SevenNet-0 (machine-learned potential) run on ordered InP0.75Sb0.25 (space group Amm2, no. 38), +1.2% uniaxial strain along [010] finished: strain-induced change in total energy = 0.582 meV atom⁻¹, uniaxial stress (+ tensile, − compressive) = 0.538 GPa
GFN1-xTB (tight binding) run on Ni4GeSi3 (space group P21), -4.5% biaxial strain in the (001) plane (remark: doubtful: it relaxed to a cell whose proportions differ from the given one's by over 8%) finished: strain-induced change in total energy = 15.53 meV atom⁻¹, avg. in-plane stress (+ = tension) = -4.057 GPa